Computed values

With ωB97M-V//ωB97X-D3(BJ), we obtain for the gas-phase dissociation Co(MeCp)H⁻ → Co(MeCp)⁻ + H (remark: not checked against measurements) an energy of dissociation at 0 K of 3.41 eV.